First-principles data

When a surface Hf atom (bonded to 6 O, and to O of the adsorbate; 1.2 Å below the adsorbate-free surface's top heavy atom) beside intact adsorbed HCOOH on clean m-HfO2(001) (coverage 0.95 per nm²) is calculated with PBEsol ΔSCF on r2SCAN+rVV10 geometries (remark: its lab check passed, but had no case like this; the surface is metastable, as it has a lower form; its calibration, in a metal, may not carry over; at best metastable, as a reacted form is lower; a bond of the surface opens; less sure for a transition metal in a compound), the EB(Hf 4f7/2) (adsorbate-free surface E_vac = 0, calibrated to one experimental line) is 21.91 eV.